We ran optB86b-vdW on hcp Tm (P6₃/mmc) (remark: 4f moments left out) and found that its Tm spin moment is 0.00 μB. As measured, it has an ordered moment of 7 μB (hexagonal, for Tm, neutron diffraction).